Crystal, Case, Functional, Bader charge of the reacting W atom at the transition state [e], Bader charge of the reacting Mo atom at the transition state [e], Bader charge of the reacting Cl atom at the transition state [e]
clean W(110), "reaction MoCl5 → MoCl4* + Cl* at a full inhibitor layer of 1,2,4-triazole (bound by triazole → C2H3N3*; 2.7 per nm²), less one molecule per cell,, supercell area of 1.48 nm²", r2SCAN+rVV10, 0.14, 1.14, -0.60